Formula; Symmetry; System; Method; Remark; Result; experiment
Br3Cs; R-3m; (11-20) surface, slab thickness = 16.0 Å; r2SCAN+D3(BJ)-ATM+SOC; -; electron affinity (EA) 4.23 eV; -
BiSc2Se; R-3m; (10-10) surface, slab thickness = 4.6 Å; DFT-HSE06; -; near-Fermi-level density of states (DOS, window half-width ≈ 0.2 eV) 0.286 states/eV per atom; -
Sn2S3Se; Cm; -; r2SCAN+D3(BJ); -; "lattice parameter a 13.66 Å; unit cell dimension b 3.702 Å; cell length c 6.404 Å; ρ_calc 4.788 g/cm^3; mean nearest-neighbour (NN) spacing 2.592 Å; angle between the a and c axes of the conventional cell 117.9 deg"; -
Cd5Se3Te3Zn; Pm; -; PET-MAD-S 1.6 (machine-learned potential); -; "GH 15.47 GPa; VRH Young's modulus 41.41 GPa; Voigt-Reuss-Hill Poisson ratio ν_VRH 0.339; polycrystalline longitudinal elastic wave velocity vl 3.366 km/s; polycrystalline shear wave velocity 1.663 km/s; elastic Debye temperature θD 177.2 K"; -
Co4CuNi6Ru; I4/mmm; -; DFT-r2SCAN; -; total magnetic moment per atom 1.12 Bohr magnetons per atom; -
AlGa3S2Se2Te2; P1; -; DFT-r2SCAN; -; "optical absorption threshold at 10 per micron 2.888 eV; R at 589 nm 22.96 %; refractive index at 589 nm 2.840; extinction coefficient at 589 nm 0.000; refractive index at 193 nm 2.041; extinction coefficient at 193 nm 1.961"; -
Co2LaP2; P4/nmm; -; DFT-r2SCAN; -; "lattice parameter a 4.037 Å; cell length c 9.241 Å; ρ_calc 7.027 g/cm^3; mean nearest-neighbour (NN) spacing 2.440 Å; minimum nearest-neighbour distance 2.252 Å"; -
O2Si; C2; C dopant on a Si site (site 1 of 4), 5% C-doped; DFT-HSE06; -; "theoretical width of the largest electronic gap close to EF 7.587 eV; theoretical energy gap between occupied and unoccupied states 7.587 eV"; undoped O2Si (phase not stated): band gap 9.0 eV (300 K)
Cd4Mg2Se7Zn; R3m; neutral Se monovacancy (site 4 of 7), 42-atom host supercell, chemical potentials taken from the elemental phases; DFT (LDA); doubtful: it includes the strain energy of another functional's geometry; E_form 3.27 eV; -
AuCu2GeTe4; I-42m; Br dopant on a Te site, 1 out of 16; PET-OMAD-S (machine-learned potential); -; substitution energy -0.23 eV; -
B4CdMg; Pmmm; -; BLYP; -; near-Fermi-level density of states (DOS, window half-width ≈ 0.4 eV) 0.205 states/eV per atom; -
Br4CaK2; -; (100)-cut slab, ~12 Å thick, indexed on the ordered crystal's axes; rev-vdW-DF2; -; electron affinity (EA) 2.17 eV; -
MgNi2Si2Y; P-3m1; (10-10) surface, slab thickness = 10.5 Å; MACE-MPA-0 (machine-learned potential); -; specific surface energy 1.84 J/m2; -
CoNbTe2; P3m1; neutral Nb-on-Te antisite defect (4-fold site), 36-atom host supercell, chemical potentials taken from the elemental phases; PET-OMat-S (machine-learned potential); doubtful: it includes the strain energy of another functional's geometry; E_form 4.33 eV; -
Ag3Al4AuSr2; P-4m2; neutral Al monovacancy (site 1 of 3), 30-atom host supercell, chemical potentials taken from the elemental phases; DFT-HSE06; doubtful: it includes the strain energy of another functional's geometry; E_form 1.08 eV; -
GaNTi2; P6_3/mmc; C dopant on a N site, 12.5% C-doped; DFT-r2SCAN; -; "lattice parameter a 3.006 Å; cell length c 13.26 Å; doped-site bond distance d_avg, averaged over the 6 nearest neighbours 2.090 Å; ΔV_atom/V_atom 0.690 %"; -